{"compound": "Y2WIr3", "space_group": "R-3m, rhombohedral", "method": "DFT-r2SCAN", "mass density [g/cm3]": 14.15, "formation energy with respect to competing phases [meV/atom]": -47, "E_coh per atom [eV/atom]": 7.03, "electronic DOS g(EF) [per eV per atom]": 0.49}
{"compound": "Ti2CO", "space_group": "P4/nmm, tetragonal", "method": "DFT-r2SCAN", "mass density [g/cm3]": 5.13, "formation energy with respect to competing phases [meV/atom]": 102, "E_coh per atom [eV/atom]": 6.81, "electronic DOS g(EF) [per eV per atom]": 0.44}
{"compound": "NiSiP", "space_group": "P2_13, cubic", "method": "DFT-r2SCAN", "mass density [g/cm3]": 4.67, "formation energy with respect to competing phases [meV/atom]": 267, "E_coh per atom [eV/atom]": 4.37, "electronic DOS g(EF) [per eV per atom]": 0.59}
{"compound": "Ti2AuC", "space_group": "P4/nmm, tetragonal", "method": "DFT-r2SCAN", "mass density [g/cm3]": 9.19, "formation energy with respect to competing phases [meV/atom]": 68, "E_coh per atom [eV/atom]": 5.80, "electronic DOS g(EF) [per eV per atom]": 0.34}
{"compound": "Rb2HgI2Cl2", "space_group": "P2_1/m, monoclinic", "method": "r²SCAN+rVV10", "mass density [g/cm3]": 4.54, "formation energy with respect to competing phases [meV/atom]": -4, "E_coh per atom [eV/atom]": 2.56}
{"compound": "Ca2SiS4 (calcium thiosilicate)", "space_group": "Fd-3m, cubic", "method": "DFT-r2SCAN", "mass density [g/cm3]": 2.50, "formation energy with respect to competing phases [meV/atom]": 195, "E_coh per atom [eV/atom]": 4.53}
{"compound": "AlTiSbO6", "space_group": "P4_2nm, tetragonal", "method": "DFT-r2SCAN", "mass density [g/cm3]": 5.25, "formation energy with respect to competing phases [meV/atom]": 11, "E_coh per atom [eV/atom]": 5.74}
{"compound": "Ca2CuGa2As3", "space_group": "P-6m2", "method": "r²SCAN+rVV10", "mass density [g/cm3]": 4.87, "formation energy with respect to competing phases [meV/atom]": 11, "E_coh per atom [eV/atom]": 3.81}
{"compound": "TlAlS2", "space_group": "C2/c, monoclinic", "method": "DFT-r2SCAN", "mass density [g/cm3]": 4.89, "formation energy with respect to competing phases [meV/atom]": -50, "E_coh per atom [eV/atom]": 3.95}
{"compound": "V2W2MoO14", "space_group": "Pmmn", "method": "r²SCAN+rVV10", "mass density [g/cm3]": 5.21, "formation energy with respect to competing phases [meV/atom]": 32, "E_coh per atom [eV/atom]": 6.13}
{"compound": "KW3Si6", "space_group": "P4/nmm, tetragonal", "system": "non-spin-polarized", "method": "r²SCAN+rVV10", "mass density [g/cm3]": 6.43, "E_coh per atom [eV/atom]": 5.55, "electronic DOS g(EF) [per eV per atom]": 0.604}
{"compound": "perovskite strontium cerate", "method": "DFT-PBEsol", "mass density [g/cm3]": 5.86, "formation energy with respect to competing phases [meV/atom]": 28, "experimental value": "density 5.81 g/cm³ (orthorhombic perovskite, 298 K, theoretical density from lattice parameters, X-ray diffraction)"}
{"compound": "PdCr2O6", "space_group": "Cmmm, orthorhombic", "method": "DFT-r2SCAN", "mass density [g/cm3]": 5.79, "E_coh per atom [eV/atom]": 4.72, "electronic DOS g(EF) [per eV per atom]": 0.062}
{"compound": "Cs2Zr9Ru12Al5Sb2", "space_group": "P3m1, trigonal", "method": "DFT-r2SCAN", "mass density [g/cm3]": 6.84, "formation energy with respect to competing phases [meV/atom]": 117, "E_coh per atom [eV/atom]": 5.67, "electronic DOS g(EF) [per eV per atom]": 0.44}
{"compound": "CuTa16Mo7O48", "space_group": "P1, triclinic", "method": "r²SCAN+U", "mass density [g/cm3]": 8.52, "formation energy with respect to competing phases [meV/atom]": 141}
{"compound": "Lu2TaSnC2", "space_group": "P6_3/mmc, hexagonal", "method": "DFT-r2SCAN", "mass density [g/cm3]": 11.36, "formation energy with respect to competing phases [meV/atom]": -36, "E_coh per atom [eV/atom]": 6.62, "electronic DOS g(EF) [per eV per atom]": 0.18}